At the r2SCAN level, CSi7 (P-4m2) shows a unit-cell parameter a of 3.650 Å and a c-axis length of 10.43 Å.

According to PET-OMat-S (machine-learned potential), ordered In0.8Ga0.2P (Imm2, #44) (remark: without LO-TO splitting) has a top zone-centre optical mode of 338 cm^-1.

According to PET-OMat-S (machine-learned potential), the point defect Va_Sn× (site 2 of 3) in ordered Sn0.1875Si0.3125Ge0.5 (P1, #1) (32-atom simulation cell, with respect to the elemental phases) has an energy of formation of 2.4 eV.

At the PBEsol level, the (111) surface of Ni3Ga (Pm-3m) (6.1 Å film) shows a mean nearest-neighbour (NN) spacing of 2.453 Å, a film thickness (nucleus to nucleus) of 4.230 Å and a min. internuclear distance of 2.443 Å.

At the PBEsol level, the (100) facet of HfNi2GaAs (I4mm, #107) (slab thickness = 7.6 Å) shows a DOS near E_F (about ±0.2 eV) of 0.691 states/eV per atom.

At the PBEsol level, ferroelectric LiNbO3 (remark: doubtful: it includes the strain energy of another functional's geometry) shows an E_f of -2.6 eV/atom. When it is measured, the formation enthalpy is -1365.2 kJ/mol (hexagonal, 298 K).

According to rev-vdW-DF2, ordered Mo0.5W0.5Te2 (C2/m, #12) has a volume per atom of 25 A^3/atom.

According to revPBE, the (110) facet of AuCu2Al (Pmmm, #47) (slab thickness = 8.8 Å) has a DOS near E_F (about ±0.2 eV) of 0.345 states/eV per atom.